* AgCdInSe₃ (Cm, No. 8): HSE12 calculated E_gap 1.1 eV
* CaMgAsI (R3̄m, No. 166): r2SCAN+D3(BJ) calculated E_gap 2.2 eV
* AgGaSe₂O₈ (C2/m, No. 12), biaxially strained by -3% in the (001) plane: HSEsol calculated E_gap 3.5 eV
* TiGeTe (P4/nmm, No. 129): DFT-LDA calculated E_gap 0.0 eV
* RbNaTe (P4/nmm): HSE calculated E_gap 2.7 eV
* Ga4CN2O (I-42m): sX-LDA calculated E_gap 2.3 eV
* Al₇N₂P₅ (R3m, No. 160), constrained to the Ga₇N₂P₅ lattice: optB88-vdW calculated E_gap 0.4 eV
* TiNbB₄ (Pmma, No. 51), 2:2 superlattice: HSE calculated E_gap 0.0 eV
* H3OI (R3m): HSE06+D3 calculated E_gap 5.0 eV
* K₂ThSnSeS₃ (Pm, No. 6): HSE calculated E_gap 2.0 eV
* CsRb2InI6 (R3): HSE calculated E_gap 2.9 eV
* Ni₂Ag₂Zn (I4/mmm, No. 139): HSE calculated E_gap 0.0 eV